Calculated properties

| Crystal | System | Functional | Remark | Result |
|---|---|---|---|---|
| gaseous ZnH(tBu) | name: (tert-butyl)hydridozinc | ωB97M-V//ωB97X-D3(BJ) | - | cation energy change on optimisation from the neutral molecule's geometry -0.62 eV |
| gaseous IrCp(py) | name: (cyclopentadienyl)(pyridine)iridium | ωB97M-V//ωB97X-D3(BJ) | - | E(cation//rearranged cation) − E(cation//neutral) -0.78 eV |
| gaseous TiH(NHMe)3 | name: hydridotris(methylamido)titanium | ωB97M-V//ωB97X-D3(BJ) | - | E(cation//rearranged cation) − E(cation//neutral) -2.70 eV |
| gaseous BrCl | name: bromine monochloride | ωB97M-V//ωB97X-D3(BJ) | - | cation energy change on optimisation from the neutral molecule's geometry -0.10 eV; energy of the relaxed anion relative to the anion at the neutral geometry -1.47 eV |
| gaseous Ti(OMe)3 | name: trimethoxotitanium | ωB97M-V//ωB97X-D3(BJ) | - | cation energy change on optimisation from the neutral molecule's geometry -0.34 eV |
| gaseous InMe3(py) | name: trimethyl(pyridine)indium | ωB97M-V//ωB97X-D3(BJ) | - | cation energy change on optimisation from the neutral molecule's geometry -1.06 eV; energy of the relaxed anion relative to the anion at the neutral geometry -0.33 eV |
| gaseous RhCp(PH3) | name: (cyclopentadienyl)(phosphine)rhodium | ωB97M-V//ωB97X-D3(BJ) | a ground state's spin is unsure | cation energy change on optimisation from the neutral molecule's geometry -0.33 eV; energy of the relaxed anion relative to the anion at the neutral geometry -0.25 eV |
| gaseous Ni(EtCp)2 | name: bis(ethylcyclopentadienyl)nickel | ωB97M-V//ωB97X-D3(BJ) | - | cation energy change on optimisation from the neutral molecule's geometry -0.40 eV; E(anion, rearranged minimum) − E(anion, neutral geometry) -0.47 eV |
| gaseous CH2CN | name: cyanomethyl radical | ωB97M-V//ωB97X-D3(BJ) | - | cation energy change on optimisation from the neutral molecule's geometry -0.01 eV; energy of the relaxed anion relative to the anion at the neutral geometry -0.02 eV |
| gaseous CoOI2 | name: diiodooxocobalt | ωB97M-V//ωB97X-D3(BJ) | a ground state's spin is unsure | E(cation//rearranged cation) − E(cation//neutral) -1.05 eV |
| gaseous Rh(OMe) | name: methoxorhodium | ωB97M-V//ωB97X-D3(BJ) | - | E(cation//rearranged cation) − E(cation//neutral) -0.90 eV |
| gaseous ZnS | name: zinc monosulfide | ωB97M-V//ωB97X-D3(BJ) | - | cation energy change on optimisation from the neutral molecule's geometry -0.05 eV; energy of the relaxed anion relative to the anion at the neutral geometry -0.04 eV |